- rhombohedral CuAlO2 (01-12)/GeSe (100) interface: r²SCAN+rVV10 W_sep 0.56 J/m^2, closest atomic contact across the interface 2.73 angstrom, potential step due to the interface dipole 0.03 eV
- RuAl2 (101)/SrN2O6 (100) interface: r²SCAN+rVV10 W_sep 1.68 J/m^2, closest atomic contact across the interface 1.78 angstrom, potential step due to the interface dipole -0.24 eV
- InP (110)/Y3TaO7 (100) interface: r²SCAN+rVV10 W_sep 0.94 J/m^2, closest atomic contact across the interface 2.19 angstrom, potential step due to the interface dipole 1.95 eV
- CuAu (101) on a Ta-terminated ε-Fe2N-type Ta2N (10−11) substrate: r²SCAN+rVV10 W_sep 3.76 J/m^2, effective work of adhesion min(W_sep, 2γ_metal) 2.81 J/m^2, contact angle (CA) 0 °, interfacial separation 1.64 angstrom
- Cu3Au (111) on a B-type pentoxide-type Nb2O5 (111) substrate: r²SCAN+rVV10 (remark: this method failed a lab check: a work of adhesion's change between two substrates) W_sep 0.84 J/m^2, effective work of adhesion min(W_sep, 2γ_metal) 0.84 J/m^2, contact angle (CA) 119 °
- Nb3Te (110)/CuInTe2 (110) interface: r²SCAN+rVV10 (remark: this method failed a lab check: work of separation) W_sep 2.64 J/m^2
- MgSiN2 (100)/SnO2 (100) interface: r²SCAN+rVV10 W_sep 2.63 J/m^2, closest atomic contact across the interface 1.68 angstrom, potential step due to the interface dipole -1.84 eV
- Au (111)/Sm2O2Te (103) interface: r²SCAN+rVV10 (remark: this method failed a lab check: work of separation) W_sep 1.20 J/m^2
- RuAl (110) on a tungsten carbide-type MoC (10−10) substrate: r²SCAN+rVV10 W_sep 4.84 J/m^2, effective work of adhesion min(W_sep, 2γ_metal) 4.84 J/m^2, contact angle (CA) 38 °, interfacial separation 1.69 angstrom
- BaMgF4 (010)/Ba2ZnN2 (110) interface: r²SCAN+rVV10 W_sep 0.56 J/m^2, closest atomic contact across the interface 2.76 angstrom, potential step due to the interface dipole 0.16 eV
- AgAlSe2 (101)/PbSe (100) interface: r²SCAN+rVV10 W_sep 0.49 J/m^2, closest atomic contact across the interface 2.45 angstrom, potential step due to the interface dipole 1.35 eV
- Pd (001) on a wolframite-type MgWO4 (010) substrate: r²SCAN+rVV10 (remark: this method failed a lab check: a work of adhesion's change between two substrates) W_sep 0.82 J/m^2, effective work of adhesion min(W_sep, 2γ_metal) 0.82 J/m^2, contact angle (CA) 127 °